Simulation summary

## RhCo3Ni2Pt6 (space group I4/mmm)
HSE results
electronic DOS in a window of about ±0.4 eV centered on the Fermi energy: 0.397 states/eV per atom
degree of spin polarisation around EF: -34.08 %
max. atomic spin moment ms: 2.523 μB

## POCl3 (space group Pmn21)
evGW@r²SCAN results
calculated lowest direct band-gap energy E_dir: 9.675 eV
median photon energy hν for optical transitions: 15.56 eV